Simulation summary

Formula, System, Functional, Remark, QCC C_Q for In-115 [MHz]
InGaZnO4 with an amorphous structure, "In atom (bonded to 5 O at 2.03 to 2.22 Å), defect-free, quenched sample 1", r²SCAN with semicore states, "such values missed their lab check, which had only other elements; a learned potential made the glass", 204